clean Cu(111), ordered monolayer of the thiol C2H6S (R-SH → RS* + ½ H2, R = ethyl), surface density 5.21 molecules per nm², 2 in each cell by r2SCAN+rVV10 on rev-vdW-DF2 geometries (remark: not checked against measurements) → work function of the uncoated surface 4.95 eV
clean W(110), ordered monolayer of the thiol C11H24S (R-SH → RS* + ½ H2, R = undecyl), surface density 4.04 molecules per nm², 2 in each cell by optB88-vdW on rev-vdW-DF2 geometries (remark: not checked against measurements; noisy by about 0.05 eV) → work function of the uncoated surface 5.07 eV